Simulation summary

Calculations on ScCo2IrB (P4/mmm) with r2SCAN meta-GGA yield a sizes of spin moments (with spin-orbit coupling, Co) of 1.24 μB.